Ti3VC4 (Cmmm) by AM05 => density of states within about 0.2 eV of the Fermi energy 0.328 states/eV per atom
SnPt<sub>4</sub>Zr<sub>4</sub>GeSi<sub>2</sub> (Pm), uniaxial [001] strain of +1.2% by r2SCAN (remark: doubtful) => effective mass of electrons 1.07 m_e
SnGa<sub>2</sub>ZnO<sub>6</sub> (R3), uniaxially strained by +3% along [11-20], zero transverse strain by LDA => effective mass of electrons 0.19 m_e
Ni<sub>6</sub>CoZr (P4/mmm) by r²SCAN+rVV10 => net spin moment 0.50 Bohr magnetons per atom
VTi<sub>3</sub>O<sub>8</sub> (C222) by PBEsol => net spin moment 0.08 Bohr magnetons per atom
Al<sub>5</sub>PtNi<sub>2</sub> (Imm2) by BEEF-vdW => formation energy from the elements -0.50 eV/atom
3R-niobium disulfide, uniaxially strained by +3% along [11-20], zero transverse strain by rev-vdW-DF2 (remark: doubtful: the average over energy may be far from the value at the Fermi level itself, and can even change the other way) => density of states within about 0.2 eV of the Fermi energy 0.978 states/eV per atom
bromosilane (Cmc2<sub>1</sub>) by GLLB-SC => computed bandgap 8.18 eV